When an O atom (bonded to 2 In and 2 Zn; 2.75 Å from the defect) at an O vacancy holding one H (charge +1; as H on metal; the missing O was bonded to 3 In; nearest metals In at 1.9 Å, In at 2.2 Å, In at 2.3 Å, Ga at 2.9 Å and Ga at 3.5 Å) in melt-quenched amorphous InGaZnO4 (quench rate 3 K/ps) is calculated with LAK on r2SCAN geometries (remark: such values missed their lab check; a learned potential made the glass), the quadrupole coupling C_Q of ¹⁷O is 3.64 MHz. We ran transition-state theory on rev-vdW-DF2//r2SCAN+rVV10 on the reaction Ru(tmm)(CO)3 → C7H5O3Ru* + H* (by C-H scission; Ru(tmm)(CO)3 = tricarbonyl(trimethylenemethane)ruthenium) at a full inhibitor layer of acetic acid (bound by AcOH → C2H3O2* + ½ H2; 7.6 per nm²) on bare Ru(0001) (1.57 nm² cell, gas at 10 Pa) (remark: not checked against measurements; from a constrained structure, not a true saddle; the inhibitors move aside, over an unknown barrier; with estimated vibrations) and found that its log10 of the rate constant of the reaction from the adsorbed state in s⁻¹ (250 °C) is -40.6.